Simulation summary

crystal; symmetry; system; functional; result
SnAsGe2; No. 25; at 2 GPa; PBEsol; "longest center-to-vertex distance in the Ge coordination polyhedron 2.860 angstrom; relative volume change -2.545 %"
SrZrCo4Ge4 (strontium zirconium cobalt germanide); No. 12; +0.75% biaxial strain in the (010) plane; PBEsol; "longest center-to-vertex distance in the Ge coordination polyhedron 2.595 angstrom; ε_⊥ (normal to the (010) plane) -0.678 %"
Sn2SiGeO8; No. 71; -; PBE; longest center-to-vertex distance in the Ge coordination polyhedron 1.987 angstrom
GeZrO4; No. 65; +2% uniaxial strain along [010]; PBEsol; "longest center-to-vertex distance in the Ge coordination polyhedron 1.970 angstrom; ⟨ε_⊥⟩ -0.124 %"
SiGe5P8; No. 6; at 3 GPa; r2SCAN; "longest center-to-vertex distance in the Ge coordination polyhedron 2.346 angstrom; relative volume change -4.459 %"
GeSi2O6; No. 5; +1% biaxial strain in the (001) plane; PBE; "longest center-to-vertex distance in the Ge coordination polyhedron 1.754 angstrom; ε_⊥ (normal to the (001) plane) -0.395 %"
Ge4S3Se5; C2; -2% biaxial strain in the (001) plane; PBE; "longest center-to-vertex distance in the Ge coordination polyhedron 2.392 angstrom; ε_⊥ (normal to the (001) plane) 0.498 %"
SnSi5Ge6; No. 25; -1% uniaxial strain along [100]; PBEsol; "longest center-to-vertex distance in the Ge coordination polyhedron 2.609 angstrom; ⟨ε_⊥⟩ 0.204 %"
ZrGeSi; No. 15; -2.4% uniaxial strain along [001]; PBEsol; "longest center-to-vertex distance in the Ge coordination polyhedron 3.459 angstrom; ⟨ε_⊥⟩ 0.489 %"
orthorhombic ZnGeN2; Pna21; +4.5% biaxial strain in the (001) plane; PBEsol; "longest center-to-vertex distance in the Ge coordination polyhedron 1.923 angstrom; ε_⊥ (normal to the (001) plane) -2.283 %"
Pt2Pd2GeSi3; No. 6; -2.4% biaxial strain in the (001) plane; PBEsol; "longest center-to-vertex distance in the Ge coordination polyhedron 2.801 angstrom; ε_⊥ (normal to the (001) plane) 2.860 %"
SnGe3S4; No. 6; -1% uniaxial strain along [100]; PBEsol; "longest center-to-vertex distance in the Ge coordination polyhedron 3.024 angstrom; ⟨ε_⊥⟩ 0.245 %"
Mg2SnGeO6; No. 8; -1.5% biaxial strain in the (100) plane; PBEsol; "longest center-to-vertex distance in the Ge coordination polyhedron 1.852 angstrom; ε_⊥ (normal to the (100) plane) 1.596 %"
HfNiGe2Si2; No. 22; at 4.5 GPa; PBE; "longest center-to-vertex distance in the Ge coordination polyhedron 2.821 angstrom; relative volume change -3.576 %"
Na2MgGeO4; No. 12; -3% biaxial strain in the (001) plane; PBEsol; "longest center-to-vertex distance in the Ge coordination polyhedron 1.956 angstrom; ε_⊥ (normal to the (001) plane) 1.367 %"
SnGe2Si3N8; No. 6; -1% uniaxial strain along [001]; PBE; "longest center-to-vertex distance in the Ge coordination polyhedron 1.886 angstrom; ⟨ε_⊥⟩ 0.273 %"
CoNi2GeSi2; No. 6; +3% biaxial strain in the (001) plane; PBEsol; "longest center-to-vertex distance in the Ge coordination polyhedron 2.738 angstrom; ε_⊥ (normal to the (001) plane) -3.996 %"
Li2Al2SiGe3O12; No. 1; +0.8% uniaxial strain along [100]; PBE; "longest center-to-vertex distance in the Ge coordination polyhedron 1.791 angstrom; ⟨ε_⊥⟩ -0.249 %"
Ge2Si; No. 44; at 4 GPa; PBEsol; "longest center-to-vertex distance in the Ge coordination polyhedron 2.416 angstrom; relative volume change -4.544 %"
PtNiGe2 (platinum nickel germanide); No. 26; +2.4% uniaxial strain along [010]; PBEsol; "longest center-to-vertex distance in the Ge coordination polyhedron 2.903 angstrom; ⟨ε_⊥⟩ -0.751 %"
Ge2STe; No. 8; -3% uniaxial strain along [010]; PBEsol; "longest center-to-vertex distance in the Ge coordination polyhedron 3.090 angstrom; ⟨ε_⊥⟩ 1.036 %"
Sn2GeSi; Pmm2; +0.75% biaxial strain in the (100) plane; r2SCAN; "longest center-to-vertex distance in the Ge coordination polyhedron 2.659 angstrom; ε_⊥ (normal to the (100) plane) -0.404 %"
AlGeSiO6; No. 3; -1.6% biaxial strain in the (001) plane; LDA; "longest center-to-vertex distance in the Ge coordination polyhedron 1.743 angstrom; ε_⊥ (normal to the (001) plane) 2.320 %"
perovskite magnesium metagermanate; -; +1.5% uniaxial strain along [001]; PBEsol; "longest center-to-vertex distance in the Ge coordination polyhedron 1.927 angstrom; ⟨ε_⊥⟩ -0.336 %"
GeSiN2O; No. 8; -3% uniaxial strain along [010]; PBE; "longest center-to-vertex distance in the Ge coordination polyhedron 1.859 angstrom; ⟨ε_⊥⟩ 0.643 %"
Ti4Nb4Si5Ge3; No. 6; -1.5% uniaxial strain along [100]; PBEsol; "longest center-to-vertex distance in the Ge coordination polyhedron 3.112 angstrom; ⟨ε_⊥⟩ 0.640 %"
Ge5Si7; No. 8; -0.5% biaxial strain in the (001) plane; PBEsol; longest center-to-vertex distance in the Ge coordination polyhedron 2.454 angstrom
SiGe7; No. 25; +2% biaxial strain in the (100) plane; PBE; "longest center-to-vertex distance in the Ge coordination polyhedron 2.537 angstrom; ε_⊥ (normal to the (100) plane) -1.005 %"
Pd2GeBi; No. 8; at 2.5 GPa; PBE; "longest center-to-vertex distance in the Ge coordination polyhedron 2.933 angstrom; relative volume change -2.395 %"
SnGeO4; No. 65; +3% uniaxial strain along [100]; PBEsol; "longest center-to-vertex distance in the Ge coordination polyhedron 1.942 angstrom; ⟨ε_⊥⟩ -0.469 %"
Sn5Ge11 (tin germanide); No. 6; +1.6% biaxial strain in the (001) plane; r2SCAN; "longest center-to-vertex distance in the Ge coordination polyhedron 2.673 angstrom; ε_⊥ (normal to the (001) plane) -0.550 %"
Ge3Si5; No. 38; +1.5% biaxial strain in the (001) plane; r2SCAN; "longest center-to-vertex distance in the Ge coordination polyhedron 2.421 angstrom; ε_⊥ (normal to the (001) plane) -1.085 %"